Calculated properties

Within PBEsol, InCuBr$_3$ [P2$_1$/c] (at the lattice parameters of InCrBr$_3$) is found to have a calculated band gap of 0.00 eV.
MoCrO$_6$ [Amm2] ((001) biaxial strain, ε = +1.5%) was studied in LAK, where its calculated smallest direct gap equals 2.128 eV.
Within PBEsol, CoAl$_2$ [P$\bar{3}$m1] (under an applied pressure of 8 GPa) is found to have a volume per atom of 12.6 Å^3/atom.
Within r2SCAN, Mg$_2$Cd$_3$ZnTe$_6$ [C222] (ε_[100] = -0.5%, uniaxial) is found to have a largest Te–ligand distance in the first coordination shell of 2.841 Å and an average transverse strain of 0.193 %.
Within r²SCAN+SOC, Hg$_2$ZnTe$_3$ [C2] (ε_[100] = -0.5%, uniaxial) is found to have a direction-averaged hole mass m$_h$ (harmonic mean) of 0.602 mₑ.
Within PBEsol, TiCoNi2Al2 [Amm2] (at 8 GPa) is found to have an electronic density of states near the Fermi level (within about 0.2 eV) of 0.623 states/eV per atom.
GdPtCu5 [Pnma] was studied in PBE+U, where its a equals 8.631 Å, its lattice parameter b equals 4.940 Å and its lattice constant c equals 10.09 Å.
FeCo2Pt [Fm-3m] was studied in PBE (remark: without LO-TO splitting), where its highest Γ-point phonon frequency equals 193 cm⁻¹.